First-principles data

When the (11-20) surface of La2CCl in R-3m (3.8 Å film) is calculated with PBEsol, the surface energy is 0.80 J/m2. We ran PBE on WSiC2(11-20) surface in R3m (6.2 Å thick) and found that its surface energy is 1.93 J/m2. We ran r2SCAN on the (10-10) surface of Fe2P-type Pt2Ge in P-62m (17.7 Å film) (remark: doubtful: it includes the strain energy of another functional's geometry) and found that its surface energy is 1.45 J/m2. We ran PET-OMAD-S (machine-learned potential) on the (11-20) surface of SnGeTe2 in C2/m (4.3 Å film) and found that its surface energy is 0.26 J/m2. We ran LAK on corundum-type In2O3(0001) surface in R-3c (12.1 Å thick) (remark: doubtful: it includes the strain energy of another functional's geometry) and found that its surface energy is 1.47 J/m2. When the (100) surface of Al4N3F3 in C2 (16.4 Å film) is calculated with PBE, the surface energy is 1.68 J/m2. When NbTaCN(11-20) surface in R3m (7.8 Å thick) is calculated with PET-OMAD-S (machine-learned potential), the surface energy is 2.99 J/m2. When WNb(100) surface in Cmmm (8.0 Å thick) is calculated with PBE (remark: doubtful: it includes the strain energy of another functional's geometry), the surface energy is 3.21 J/m2.